Within LAK on r2SCAN geometries, an O atom (bonded to 2 In and 2 Zn; 3.23 Å from the defect) at an O vacancy holding two H (charge +2; as one H on metal and a hydroxyl; the missing O was bonded to 3 In and 1 Zn; nearest metals In at 2.2 Å, In at 2.4 Å, Zn at 2.5 Å, In at 3.1 Å and In at 3.2 Å) in amorphous oxide with a metal composition of In:Ga:Zn = 1:3:6 (remark: such values missed their lab check; a learned potential made the glass) is found to have a quadrupole coupling C_Q of ¹⁷O of -2.37 MHz.

The band of the umbrella of CH3 bonded to Si (one mode per cell) at the reacting site before the step SiMe3* → SiMe2* + Me* (earlier: SiMe3(NMe2) dissociates at its bond to NMe2) on uncovered (0001) face of ruthenium (supercell cross-section 1.0 nm²) was studied in GGA-PBEsol (remark: such values missed their lab check in r2SCAN+rVV10), where its harmonic wavenumber equals 1174 cm-1.

The band of the symmetric Co-O stretch of O bonded to three Co (one mode per cell) at the reacting site after the step MoO2Cl2 → MoOCl2* + O* on uncovered (0001) face of cobalt (supercell cross-section 0.8 nm²) was studied in GGA-PBEsol (remark: the product may have lower forms), where its mean length of the stretching bonds equals 1.829 Å.

the reaction Rh(MeCp)(chd)* → Rh(MeCp)* + chd* on Rh(111) precovered with 10.2 H per nm² (1.57 nm² cell, chd: 1,3-cyclohexadiene) was studied in harmonic transition-state theory on RPBE//rev-vdW-DF2 (remark: any barrier to entering the layer is left out; the saddle is mainly another motion than the bond's breaking; may be too fast, as any rise to the separated fragments isn't counted), where its log10 of the reaction probability per collision from the gas (300 °C, if the layer doesn't block it) equals -22.4.

Within r2SCAN+rVV10, the band of the antisymmetric C-H stretch of CH3 bonded to O (4 modes per cell) at the reacting site after the step Si-H* + SiPh(OMe)3 → Si-SiPh(OMe)2* + MeOH on 2×1-reconstructed (100) face of silicon with one hydrogen atom chemisorbed on every dimer atom (supercell cross-section 1.2 nm²) (remark: the product may have lower forms) is found to have a harmonic wavenumber of the band's lowest mode of 3044 cm-1, a harmonic wavenumber of the band's highest mode of 3091 cm-1, a harmonic wavenumber (as seen by a field normal to the surface) of 3053 cm-1 and a harmonic wavenumber (as seen by a field parallel to the surface) of 3067 cm-1.

An O atom (neighbours Ga at 1.88 Å (which has 4 O), Ga at 1.93 Å (4 O), In at 2.13 Å (6 O); 1.45 Å from the defect) at an O vacancy (charge +2; the missing O was bonded to 1 In and 2 Ga; nearest metals Ga at 1.7 Å, In at 2.3 Å, Ga at 2.9 Å, Ga at 3.0 Å and In at 3.5 Å) in amorphous oxide with a metal composition of In:Ga:Zn = 3:2:1 was studied in r2SCAN with a full core hole (remark: such values missed their lab check; a learned potential made the glass), where its shift of the onset of the O K-edge absorption (relative to the same atom without the defect) equals -0.07 eV and its shift of the centroid of the O K-edge absorption (relative to the same atom without the defect) equals -0.32 eV.

A Ga atom (bonded to 4 O; 3.79 Å from the defect) at an O vacancy holding one H (charge -1; as H on metal; the missing O was bonded to 3 Ga; nearest metals Ga at 1.2 Å, Ga at 1.8 Å, Ga at 2.8 Å, Ga at 2.9 Å and Zn at 3.5 Å) in amorphous Ga-Zn oxide (Ga:Zn = 2:1) was studied in LAK on r2SCAN geometries (remark: such values missed their lab check; a learned potential made the glass; metals trap two of the electrons), where its quadrupole coupling C_Q of ⁷¹Ga equals -26.0 MHz.

Within r2SCAN+rVV10, the band of the bend of CH bonded to two C and Ru (mixed with the C-C stretch of CH bonded to two C and Ru; the highest in wavenumber of 6 such; 2 modes per cell) at the reacting site before the step O-Ru(C5H5)(CO)2* + H2O → O-Ru(OH)(CO)2* + CpH (earlier: RuCpEt(CO)2 binds at O-H and loses Et as C2H6) on α-cristobalite SiO2(101) surface with 4.9 single silanol groups per nm² (supercell cross-section 1.6 nm²) (remark: not checked against measurements) is found to have an infrared intensity (per cell, field normal to the surface) of 6.1 km/mol.